Calculations on the pre-reactive complex in the gas-phase insertion reaction of BCl$_3$ with SiHCl to give BCl$_2$SiHCl$_2$ (spin multiplicity 1) with PBE0-D3(BJ)//ωB97X-D3(BJ) (remark: not checked against measurements) yield an enthalpy at 298 K relative to the separated reactants of -79.6 kJ/mol. With HISS, we obtain for interstitial fluorine paired with platinum at a substitutional site in Si (elemental silicon) (net magnetization 0 μB (q = +1), 1 μB (q = 0), metastable geometry for q = +1) (remark: from an extrapolated curve; such barriers missed their lab check, and real ones can be far lower) a classical capture barrier from the configuration-coordinate curves (electron capture at charge +1) of 0.70 eV and a classical capture barrier from the configuration-coordinate curves (hole capture at charge 0) of 0.66 eV.